Computed values

[HSE] (0 1 0) InScSe3Zn surface (space group P2_1/m, No. 11), 7.7 Å thick: calculated minimum direct energy gap = 2.109 eV
[HISS] CuS2Y (space group P2_12_12_1, No. 19): calculated minimum direct energy gap = 2.523 eV
[r²SCAN] (10-10) In2S surface (space group P31m, No. 157), 5.7 Å thick: calculated minimum direct energy gap = 0.751 eV
[HSE03+SOC] (0 1 0) Bi2Co2ScTa surface (space group Pmn2_1, No. 31), 8.6 Å thick: calculated minimum direct energy gap = 0.442 eV
[HSE] (1 0 0) ordered Cd0.5Hg0.5S surface (space group P-4m2, No. 115), 10.4 Å thick: calculated minimum direct energy gap = 1.799 eV
[GGA-PBEsol] (1 0 0) AuCs2CuI6 surface (space group I4/mmm, No. 139), 8.1 Å thick: calculated minimum direct energy gap = 1.138 eV
[WC] (11-20) Cd3STe2 surface (space group P3m1, No. 156), 8.9 Å thick: calculated minimum direct energy gap = 1.524 eV
[HISS] Mg2C3 (space group Pnnm), (001) surface, 3.7 Å film: calculated minimum direct energy gap = 2.480 eV
[HSE] InNOZn (space group Pmc2_1, No. 26): calculated minimum direct energy gap = 1.117 eV
[HISS] In4GaAsSb4 (space group Imm2): calculated minimum direct energy gap = 0.420 eV, m_h* (harmonic average over directions) = 0.070 m_e
[optB88-vdW] (1 0 0) Ge surface (space group P4_32_12, No. 96), 14.8 Å layer with hydrogen surface passivation: calculated minimum direct energy gap = 0.958 eV
[HSEsol] ScCuO2, (11-20) film, about 10 Å thick, with Al for the outermost Sc: calculated minimum direct energy gap = 3.606 eV
[WC] BaPdS2, (110)-cut slab, ca. 11 Å thick, outermost barium exchanged for strontium: calculated minimum direct energy gap = 0.584 eV
[HSE] (1 0 0) CdPb2SeTe2 surface (space group Imm2, No. 44), 8.7 Å thick: calculated minimum direct energy gap = 1.596 eV
[HSE] (11-20) ordered ZnS0.2Se0.6Te0.2 surface (space group R3m, No. 160), 4.0 Å thick: calculated minimum direct energy gap = 3.473 eV
[WC] (1 1 0) AlN5Sc2Y2 surface (space group C2/m, No. 12), 12.1 Å thick: calculated minimum direct energy gap = 0.926 eV